With r2SCAN, we obtain for rutile GeO2 (P42/mnm) with Ta/(Ta+Ge) = 2.08% (7.5×10²⁰ cm⁻³) (periodic array of neutral dopants, at the undoped r2SCAN lattice, no spin-orbit coupling) (remark: the same calculation in HSE06 missed its lab check; dopant states pin the Fermi level, so the carrier count is an estimate) an EF relative to the VB edge of 2.972 eV and a blue shift of the absorption edge of 0.587 eV.
Calculations on one H2 molecule in glassy GeSe (at one cell's lowest site, centred 2.91 Å from the nearest atom of the undisturbed glass, closest contact H to Se 2.75 Å, at rest) with r²SCAN+rVV10 (remark: a learned potential made the glass) yield a largest harmonic wavenumber of the guest species with the host immobilized of 4290 cm^-1, a 2nd highest harmonic frequency of the guest (host atoms fixed) of 380 cm^-1, a 3rd largest harmonic wavenumber of the guest species with the host immobilized of 290 cm^-1, a harmonic vibrational frequency of the guest's 4th highest mode with the glass atoms frozen of 250 cm^-1, a harmonic vibrational frequency of the guest's 5th highest mode with the glass atoms frozen of 240 cm^-1 and a harmonic vibrational frequency of the guest's 6th highest mode with the glass atoms frozen of 140 cm^-1.
With HSE06, we obtain for the N_B-C_B associate in hexagonal BN (at the measured lattice, charge 0, spin 1/2, about C1 symmetry, nucleus: B with 3 N at 1.46 to 1.48 Å, 2.5 Å from the atom with the most spin) (remark: in a test radical the isotropic part was over 25% off the all-electron value) an isotropic ¹¹B hyperfine coupling constant of 13.4 MHz and a ¹¹B anisotropic hyperfine constant b (A∥ = a + 2b) of 3.09 MHz.
With HISS, we obtain for Ca on Ga's site in beta-Ga2O3 (C2/m) (on the Ga site with 6 O neighbours at a mean 2.00 Å, net spin 2 μB at charge +1 and 1 μB at charge 0, in a metastable form at charge 0) a mass-weighted atomic displacement between the relaxed +1 and 0 charge states of 2.92 amu^½ Å and a maximum displacement of any atom between the q = +1 and q = 0 geometries of 0.24 Å.
With PBEsol, we obtain for the band of the O-H stretch of hydrogen-bonded OH2 bonded to Mg (one mode per cell) at the reacting site before the step Mg-O-H* + Hf(NMe2)4 → Mg-O-Hf(NMe2)3* + HNMe2 (earlier: MgCp2 binds at O-H and loses Cp as CpH, then H2O replaces the grafted group's Cp with OH, releasing CpH) on (101)-oriented alpha-cristobalite SiO2 with 4.9 Q3 Si-OH surface sites per nm² (1.6 nm² cell) (remark: such values missed their lab check in r2SCAN+rVV10; other bonds also changed, which the equation doesn't show) an ω_harm of 2953 cm^-1.
With HSE06, we obtain for a near-interface V_As in a pseudomorphic Al0.25Ga0.75As/GaAs(001) heterostructure (9.2 Å into the GaAs from interface 1, at a site bonded to 4 Ga) (remark: one site in one model) a net spin moment, q = +3 of 0.00 μ_B and a shortest Ga-Ga distance across the vacancy in charge state +3 of 4.85 Å.
Calculations on a surface Ir atom (bonded to 9 Ir, and to Mo of the adsorbate; 1.3 Å below the adsorbate-free surface's top heavy atom) beside reacted MoCl5 (split into Cl4Mo (on Ir and O) and Cl (on Ir)) on 0.25 ML O(fcc)/Ir(111)-(2×2) (coverage 0.98 per nm²) with r²SCAN+rVV10 (remark: other products may be lower) yield a minimum Ir–Ir bond length of 2.60 Å, a longest Ir–Ir bond length of 2.78 Å and a length of the Ir-Mo bond to the adsorbed species of 2.53 Å.
With ωB97X-D3(BJ), we obtain for the gas-phase ligand exchange Zr(N(CH3)2)4 + Al(CH3)3 → Zr(N(CH3)2)3(CH3) + Al(N(CH3)2)(CH3)2 a Zr–N bond distance (reacting bond, first reactant) of 2.05 Å, a Mayer bond order of the reacting Zr-N bond in the first reactant of 0.90, a net charge on the Zr atom in reactant 1 by Hirshfeld partitioning of 0.67 e, a bond distance d(Al–C) (reactant 2, reacting bond) of 1.96 Å, a second-reactant Mayer bond order for the Al–C bond that undergoes reaction of 1.05 and a Hirshfeld atomic charge q(Al) in the second reactant of 0.59 e.
With HSE06, we obtain for Zn on Sn's site in rutile SnO2 (P42/mnm) (charge 0, spin 1, about C2v symmetry, nucleus: Sn with 6 O at 2.01 to 2.08 Å, 4.71 Å from the atom with the most spin, mean of 2 alike) (remark: a lower, rearranged state exists; the isotropic part lacks core polarization) a smallest-magnitude principal value of the ¹¹⁹Sn hyperfine tensor of 6.92 MHz, a ¹¹⁹Sn HFC tensor principal value (second largest in magnitude) of 7.04 MHz and an A(¹¹⁹Sn) principal value (largest in magnitude) of 7.40 MHz.
Calculations on HF adsorbed on Si-terminated Mo3Si(110) precovered with 17.7 F per nm² (1.35 nm² cell) with rev-vdW-DF2 (remark: this method missed its lab check on clean surfaces; the surface itself rearranges) yield an Ead (negative = bound) of -0.17 eV and a ΔE_ads relative to the clean surface (positive = weaker adsorption) of 0.07 eV.
Calculations on a surface Ru atom (bonded to 6 Al and 4 Ru, and to Pt of the adsorbate; level with the adsorbate-free surface's top heavy atom) beside intact adsorbed Pt(MeCp)Me3 on clean (110)-oriented RuAl surface (coverage 1.00 per nm²) with RPBE ΔSCF on r²SCAN+rVV10 geometries (remark: its lab check passed, but had no case like this; partly dissociated, with a bond stretched by over 18%; at best metastable, as a reacted form is lower) yield a Ru 3d5/2 CLS relative to the substrate component of 0.08 eV.
Calculations on the oxidative addition reaction CoH(PF3)3 + Si2H6 → CoH(SiH3)2(PF3)3 in the gas phase with r²SCAN-D4//ωB97X-D3(BJ) (remark: the same calculation in ωB97M-V missed its lab check on transition metals' reaction enthalpies) yield an enthalpy change of the reaction at 298 K of -164.9 kJ mol⁻¹.
Calculations on a single SnTe sheet adopting the SnS crystal structure (at +2% strain along the zigzag axis with the other axis held, in a form with the cell's two metals shifted opposite ways, on the polar form's lattice) with r2SCAN (remark: not checked against measurements) yield an energy relative to the polar phase of 46.86 meV per 4-atom cell.
Calculations on I* on EtCp-precovered Ru(0001) (1.9 EtCp/nm²) (1.59 nm² cell) with rev-vdW-DF2 (remark: this method missed its lab check on clean surfaces; the clean surface's cell may differ in width) yield a ΔE_ads relative to the clean surface (positive = weaker adsorption) of 0.14 eV.
Calculations on an isolated Ti atom adsorbed on 1L-MoS2 at +1.5% biaxial strain with HSE06//r²SCAN+rVV10 (remark: the same calculation in r2SCAN+rVV10 missed its lab check on barriers; the adatom is metastable, as it's lower once it enters or rearranges the surface; it may sink or react before it hops; functionals disagree on its spin) yield a lowest hopping diffusion barrier of 0.409 eV.
With rev-vdW-DF2, we obtain for SiH2Cl2 adsorbed on Si-terminated NbSi2(10-12) precovered with 16.3 F per nm² (1.53 nm² cell) (remark: the surface itself rearranges; the layer rearranges into a lower form than its reference; it may split as it lands; may include a further rebuilding of the surface) a longest intra-adsorbate Cl-Si bond length of 2.04 Å and a longest intra-adsorbate Si-H bond length of 1.53 Å.
Calculations on a vacancy of Ti in anatase TiO2 (I41/amd) (net spin 2 μB at charge 0 and 1 μB at charge -1, in a metastable form at charge 0) with HISS (remark: one charge is never the lowest (negative U); such values missed their lab check) yield an E(q = 0, Req of q = -1) − E(q = 0, Req of q = 0) of 1.70 eV and an E(q = -1, Req of q = 0) − E(q = -1, Req of q = -1) of 2.25 eV.
With HSE06 (relaxed in HSE06), we obtain for an O vacancy holding one H in amorphous In-Sn oxide (In:Sn = 9:1) (mean over sites) (remark: a learned potential made the glass; not checked against measurements; leaves out levels buried in the valence band, so may be too shallow; some of its traps are shallow in r2SCAN, and may ionise in a larger cell) an occupied defect-state KS energy minus CBM energy, charge -1 of -0.57 eV.
Calculations on Pt diffusion via vacancies in Ir1 Si1 (Pnma, orthorhombic) (on Si's site, paired with a vacancy of Si, axes b < a < c) with r2SCAN yield a Bader charge on Pt at the saddle point of -0.66 e, a Pt magnetic moment at the saddle point of 0 μ_B, a V_rel (saddle point) of 3.7 Å^3, a d_min(Pt-Si) at the TS of 2.27 Å and a d_min(Pt-Ir) at the TS of 2.60 Å.
With r²SCAN+rVV10, we obtain for the reaction Si-H* + InCl3 → Si-InCl2* + HCl (ligand exchange on a hydrogen-ended surface) on 2×1-reconstructed Si(100) surface with each dimer atom capped by a single hydrogen atom (1.18 nm² cell) (remark: not checked against measurements) a reactant adsorption energy (negative if bound) of -0.74 eV.
Calculations on the O_i-Y_La associate in A-La2O3 (charge -1, spin 1/2, about Cs symmetry, nucleus: La with 7 O at 2.28 to 2.77 Å, 4.65 Å from the atom with the most spin) with r²SCAN on HSE06 geometries (remark: this charge is never the stable one; the isotropic part lacks core polarization) yield a ¹³⁹La isotropic hyperfine coupling constant of 17.0 MHz and a b(¹³⁹La) (A∥ = a_iso + 2b) of 1.72 MHz.
Calculations on the band of the rock of GeH3 bonded to Ge (2 modes per cell) at the reacting site after the step GeH4(g) → GeH3* + H* (at the two atoms of one dimer (bare Ge and bare Ge)) on bare Ge(001)-2×1 (2.6 nm² cell) with rev-vdW-DF2 (remark: the product may have lower forms) yield an intensity-weighted band center in the harmonic approximation of 434 cm^-1.
With r2SCAN, we obtain for a (0001)-oriented surface of O1 Zn1 (P63mc, hexagonal) (wurtzite structure, 20.9 Å slab, with a stepped cut in a cell of 6.48 × 6.48 Å at 60°, on one of the slab's two faces, for the O atom 0.24 Å below the outermost atom) (remark: may depend on the slab's thickness) a QTAIM atomic charge of -1.25 e and a shortest O-Zn interatomic distance of 1.927 Å.
Calculations on Mn hopping between interstitial positions in N5 Ta4 (I4/m, tetragonal) with PBEsol on r²SCAN geometries (remark: not checked against measurements) yield a migration barrier in all three dimensions of 4.68 eV and a dissolution energy of Mn at the rate-limiting saddle point (reference: bulk manganese) of 6.38 eV.